DFT results

With ωB97M-V//ωB97X-D3(BJ), we obtain for the RC for gas-phase oxidative addition of CH3OH at Ir(Me-amd)(CO) (→ IrH(Me-amd)(CH3O)(CO)) (singlet; Me-amd: N,N'-dimethylacetamidinate) (remark: not checked against measurements) an enthalpy relative to the separated reactants at 298 K of -113.0 kJ mol⁻¹.

Calculations on the product complex of the gas-phase silylation Cu(iPr-amd) + SiH2Cl2 → Cu(SiHCl2) + HiPr-amd (singlet; HiPr-amd: N,N'-diisopropylacetamidine, iPr-amd: N,N'-diisopropylacetamidinate) with PW6B95-D3(BJ)//ωB97X-D3(BJ) (remark: not checked against measurements) yield an enthalpy relative to the separated reactants at 298 K of -190.6 kJ mol⁻¹.

With PW6B95-D3(BJ)//ωB97X-D3(BJ), we obtain for the precursor complex in the gas-phase ligand metathesis of ScH2Cl with AlH3 giving ScH3 and AlH2Cl (spin singlet) (remark: not checked against measurements) an enthalpy relative to the separated reactants at 298 K of -190.3 kJ mol⁻¹.

With r²SCAN-D4//ωB97X-D3(BJ), we obtain for the reactant complex of the gas-phase ligand exchange BH(CH3)2 + BH3 → BH2CH3 + BH2CH3 (singlet) (remark: not checked against measurements) an enthalpy relative to the separated reactants at 298 K of -153.5 kJ mol⁻¹.

With PBE0-D3(BJ)//ωB97X-D3(BJ), we obtain for the product complex of the gas-phase protonolysis Sn(N(CH3)2)4 + N2H4 → Sn(N(CH3)2)3(NH2NH) + HN(CH3)2 (spin singlet) (remark: not checked against measurements) an enthalpy relative to the separated reactants at 298 K of -40.6 kJ mol⁻¹.

With r²SCAN-D4//ωB97X-D3(BJ), we obtain for the entrance-channel complex of the gas-phase Al(NH2)Cl2 + NH3 → Al(NH2)2Cl + HCl protolysis (spin singlet) (remark: not checked against measurements) an enthalpy relative to the separated reactants at 298 K of -130.4 kJ mol⁻¹.

With r²SCAN-D4//ωB97X-D3(BJ), we obtain for the reactant complex of the gas-phase protolysis Ni(tmeda)Cl2 + (CH3)2NNH2 → Ni(CH3N(CH3)NH)(tmeda)Cl + HCl (triplet; tmeda: tetramethylethylenediamine) (remark: not checked against measurements) an enthalpy relative to the separated reactants at 298 K of -71.3 kJ mol⁻¹.

With PBE0-D3(BJ)//ωB97X-D3(BJ), we obtain for the entrance-channel complex of the gas-phase W(OH)Cl4 + H2O → W(OH)2Cl3 + HCl protolysis (doublet spin state) (remark: not checked against measurements; strong spin-orbit coupling is left out) an enthalpy relative to the separated reactants at 298 K of -61.6 kJ mol⁻¹.

Calculations on a ligand-exchange intermediate for ReF6(g) + TiCl4(g) → ReClF5(g) + TiCl3F(g) (doublet, before the old bond breaks but after the new one forms) with PW6B95-D3(BJ)//ωB97X-D3(BJ) (remark: not checked against measurements; strong spin-orbit coupling is left out) yield an enthalpy relative to the separated reactants at 298 K of 37.0 kJ mol⁻¹.

Calculations on the entrance-channel complex of the gas-phase MoO(NH2)Cl3 + NH3 → MoO(NH2)2Cl2 + HCl protolysis (spin singlet) with r²SCAN-D4//ωB97X-D3(BJ) (remark: not checked against measurements) yield an enthalpy relative to the separated reactants at 298 K of -83.2 kJ mol⁻¹.

With PW6B95-D3(BJ)//ωB97X-D3(BJ), we obtain for the reactant complex of the gas-phase ligand exchange ZrHF3 + AlH3 → ZrH2F2 + AlH2F (singlet) (remark: not checked against measurements) an enthalpy relative to the separated reactants at 298 K of -148.0 kJ mol⁻¹.

With r²SCAN-D4//ωB97X-D3(BJ), we obtain for the pre-reaction complex for the gas-phase abstraction reaction Ga(C2H5)3 + F → Ga(CH3CH)(C2H5)2 + HF (doublet spin state) (remark: not checked against measurements) an enthalpy relative to the separated reactants at 298 K of -335.0 kJ mol⁻¹.

Calculations on the product complex of the gas-phase abstraction TiCpCl3 + GeH3 → TiCpCl2 + GeH3Cl (doublet spin state) with PBE0-D3(BJ)//ωB97X-D3(BJ) (remark: not checked against measurements) yield an enthalpy relative to the separated reactants at 298 K of -98.9 kJ mol⁻¹.

With ωB97M-V//ωB97X-D3(BJ), we obtain for the reactant complex of the gas-phase protolysis Nb(N(CH3)2)5 + CH3CH(CH3)OH → Nb(CH3CH(CH3)O)(N(CH3)2)4 + HN(CH3)2 (spin singlet) (remark: not checked against measurements) an enthalpy relative to the separated reactants at 298 K of -30.8 kJ mol⁻¹.

Calculations on the product complex of the gas-phase oxygen transfer WCp2 + N2O → WOCp2 + N2 (spin triplet) with PW6B95-D3(BJ)//ωB97X-D3(BJ) (remark: not checked against measurements; strong spin-orbit coupling is left out) yield an enthalpy relative to the separated reactants at 298 K of -264.5 kJ mol⁻¹.

With PW6B95-D3(BJ)//ωB97X-D3(BJ), we obtain for an intermediate of the gas-phase ligand exchange Sc(N(CH3)2)3 + Zn(C2H5)2 → Sc(N(CH3)2)2(C2H5) + Zn(N(CH3)2)(C2H5) (in the singlet state, with the new bonds and those yet to be cleaved) (remark: not checked against measurements) an enthalpy relative to the separated reactants at 298 K of -111.3 kJ mol⁻¹.

Calculations on the RuCl2(CO)2···SiH2Cl2 precursor complex on the gas-phase oxidative-addition pathway to Ru(SiH2Cl)Cl3(CO)2 (spin singlet) with r²SCAN-D4//ωB97X-D3(BJ) (remark: not checked against measurements) yield an enthalpy relative to the separated reactants at 298 K of -51.4 kJ mol⁻¹.

With PBE0-D3(BJ)//ωB97X-D3(BJ), we obtain for an intermediate of the gas-phase reaction CoCp(CO)2 + Si(OCH3)(OSiH3)3 → Co(CH3O)(CO)2 + Si(OSiH3)3(cyclo[CHCHCHCHCH]) (singlet, with both the old and the new bonds; second reactant: a molecular model of a methoxy group; surface modeled: silica) (remark: not checked against measurements) an enthalpy relative to the separated reactants at 298 K of 184.5 kJ mol⁻¹.

With ωB97M-V//ωB97X-D3(BJ), we obtain for the entrance-channel complex of the gas-phase YCl3 + H2O2 → Y(OOH)Cl2 + HCl protolysis (spin singlet) (remark: not checked against measurements) an enthalpy relative to the separated reactants at 298 K of -111.5 kJ mol⁻¹.

Calculations on the product complex of the gas-phase ligand exchange ZrHCl3 + SiH4 → ZrH2Cl2 + SiH3Cl (singlet) with r²SCAN-D4//ωB97X-D3(BJ) (remark: not checked against measurements) yield an enthalpy relative to the separated reactants at 298 K of 94.8 kJ mol⁻¹.

With PW6B95-D3(BJ)//ωB97X-D3(BJ), we obtain for the pre-reaction complex for the gas-phase abstraction reaction Al(CH3)2Cl + Br → Al(CH2)(CH3)Cl + HBr (doublet spin state) (remark: not checked against measurements) an enthalpy relative to the separated reactants at 298 K of -123.1 kJ mol⁻¹.

Calculations on the reactant complex of the gas-phase abstraction RuCl2(CO)3 + CH3 → RuCl(CO)3 + CH3Cl (doublet) with PW6B95-D3(BJ)//ωB97X-D3(BJ) (remark: not checked against measurements) yield an enthalpy relative to the separated reactants at 298 K of -75.0 kJ mol⁻¹.

With PW6B95-D3(BJ)//ωB97X-D3(BJ), we obtain for the product adduct Ta(N(CH3)2)Br4···Al(N(CH3)2)2Br of the gas-phase ligand exchange between TaBr5 and Al(N(CH3)2)3 (spin singlet) (remark: not checked against measurements) an enthalpy relative to the separated reactants at 298 K of -215.1 kJ mol⁻¹.

With PBE0-D3(BJ)//ωB97X-D3(BJ), we obtain for the product complex of the gas-phase abstraction ZrF4 + SiCl3 → ZrF3 + SiCl3F (doublet) (remark: not checked against measurements) an enthalpy relative to the separated reactants at 298 K of -12.4 kJ mol⁻¹.